Calculated properties

With rev-vdW-DF2//r2SCAN+rVV10, we obtain for diethylzinc adsorbed on a full inhibitor layer of aniline (bound by aniline + OH* → C6H6N* + H2O; 4.2 per nm²), less one molecule per cell, on non-crystalline HfO2 with 6.7 surface OH groups per square nanometer (surface cell area 1.19 nm²) (remark: not checked against measurements; one patch of a glass that a learned potential made) a molecular adsorption energy (negative if bound) of -0.56 eV.

Calculations on tetrakis(dimethylamido)hafnium adsorbed on a full inhibitor layer of dichlorodimethylsilane (bound by SiMe2Cl2 → SiC2H6* + 2 Cl*; 2.0 per nm²), less one molecule per cell, on bare W(110) surface (surface cell area 1.48 nm²) with optB88-vdW//r2SCAN+rVV10 (remark: not checked against measurements) yield a molecular adsorption energy (negative if bound) of -1.12 eV.

With transition-state theory on rev-vdW-DF2//r2SCAN+rVV10, we obtain for tricarbonyl(cycloheptatriene)molybdenum adsorbed on a full inhibitor layer of acetylacetone (enol) (bound by Hacac → C5H7O2* + ½ H2; 3.4 per nm²), less one molecule per cell, on bare TiN(100) (1.78 nm² cell, gas at 10 Pa) (remark: not checked against measurements; with estimated vibrations) a log10 of the equilibrium fractional coverage by the intact molecule, ignoring reactions (250 °C) of -13.5.

With ωB97M-V//r2SCAN+rVV10, we obtain for tricarbonyl(trimethylenemethane)ruthenium adsorbed on a full inhibitor layer of benzoic acid (bound by PhCOOH + OH* → C7H5O2* + H2O; 3.4 per nm²), less one molecule per cell, on non-crystalline SiO2 with 4.1 surface OH groups per square nanometer (surface cell area 1.45 nm²) (remark: not checked against measurements; one patch of a glass that a learned potential made; the slab has a lower form) a molecular adsorption energy (negative if bound) of -0.89 eV.

With rev-vdW-DF2//r2SCAN+rVV10, we obtain for the reaction Ru(tmm)(CO)3 → C7H5O3Ru* + H* (by C-H scission; Ru(tmm)(CO)3 = tricarbonyl(trimethylenemethane)ruthenium) at a full inhibitor layer of butylamine (bound by BuNH2 → C4H10N* + ½ H2; 2.5 per nm²) on bare Ru(0001) (1.57 nm² cell) (remark: not checked against measurements; the inhibitors move aside, over an unknown barrier) a reaction energy (from the separated reactants to the adsorbed products) of -0.39 eV.

Calculations on the reaction [C12H28NSi]* + HfCp(NMe2)3 → NMe2* + [C12H28NSi]Hf(C5H5)(NMe2)2* (HfCp(NMe2)3 = (cyclopentadienyl)tris(dimethylamido)hafnium) at a full inhibitor layer of (dimethylamino)dimethyl(octyl)silane (bound by SiMe2(nOct)(NMe2) → SiC12H28N* + ½ H2; 1.3 per nm²) on bare Cu(111) surface (surface cell area 1.48 nm²) with optB88-vdW//r2SCAN+rVV10 (remark: not checked against measurements) yield a transition-state energy (relative to the separated reactants) of 1.53 eV, an activation barrier (from the adsorbed state) of 2.53 eV and a reaction energy (from the separated reactants to the adsorbed products) of 0.39 eV.

Calculations on the initial uptake of tetrakis(ethylmethylamido)hafnium with no inhibitor on bare WC(0001), ending in W versus amorphous SiO2 with 4.1 OH per nm² (at 10 Pa precursor) with transition-state theory on r2SCAN+rVV10 (no better than guessing on published processes) (remark: this method missed its lab check on sticking probabilities; first steps on ideal surfaces, not a film's selectivity; one patch of a glass that a learned potential made; the slab has a lower form; this approach missed its lab check on selectivity; uptake on SiO2 may be too high; uptake on WC(0001) may be too high) yield a log10 of the uptake rate on WC(0001) over that on SiO2 (150 °C) of 0.0, a log10 of the uptake rate on WC(0001) over that on SiO2 (250 °C) of 0.0 and a log10 of the uptake rate on WC(0001) over that on SiO2 (350 °C) of 0.0.

Calculations on MoO2Cl2 adsorbed on a full inhibitor layer of hexanethiol (bound by HexSH → C6H13S* + ½ H2; 5.9 per nm²) on bare Mo(110) (1.54 nm² cell, gas at 10 Pa) with transition-state theory on rev-vdW-DF2//r2SCAN+rVV10 (remark: not checked against measurements; it binds more strongly between the inhibitors; with estimated vibrations) yield a log10 of the equilibrium fractional coverage by the intact molecule, ignoring reactions (400 °C) of -9.1.

With HSE06-D3(BJ)//r2SCAN+rVV10, we obtain for the reaction BuPO3H2* → BuPO3H2 at a full inhibitor layer of butylphosphonic acid (bound by BuPO3H2 + OH* → PC4H10O3* + H2O; 3.4 per nm²) on amorphous MoO3 with 4.1 OH per nm² (a model of molybdenum's native oxide) (1.46 nm² cell) (remark: r2SCAN+rVV10 missed its lab check on layers' densities and losses; one patch of a glass that a learned potential made) a reaction energy (to the separated products) of 2.10 eV.

With r2SCAN+rVV10, we obtain for MoOF4 adsorbed on a full inhibitor layer of acetylacetone (enol) (bound by Hacac + OH* → C5H7O2* + H2O; 3.6 per nm²) on amorphous Al2O3 with 7.2 OH per nm² (1.11 nm² cell) (remark: not checked against measurements; one patch of a glass that a learned potential made; the slab has a lower form) a molecular adsorption energy (negative if bound) of -0.69 eV.